clean β-Si3N4(10-10) slab, surface Si atom (bonded to 3 N, and to Cl of the adsorbate; 0.4 Å above the adsorbate-free surface's top heavy atom) beside reacted BCl3 (split into BCl2 (on N) and Cl (on Si)), 0.76 nm⁻² coverage by r²SCAN+rVV10 (remark: other products may be lower) => minimum Si–N bond length 1.69 Å, longest Si–N bond length 1.75 Å, substrate–adsorbate bond distance d(Si–Cl) 2.03 Å
uncovered (111) face of iridium, Si atom (in C4H12N2Si; bonded to 2 N, and to 2 Ir of the surface) of reacted SiH2(NMe2)2 (split into C4H12N2Si (on Ir) and 2 × H (on Ir)), 0.98 nm⁻² coverage by r²SCAN+rVV10 (remark: other products may be lower) => minimum Si–N bond length 1.72 Å, longest Si–N bond length 1.82 Å, minimum Si–Ir bond distance to the substrate 2.30 Å, distance from Si to the farthest surface Ir atom bonded to it 2.31 Å, height relative to the topmost heavy atom of the surface before adsorption 1.9 Å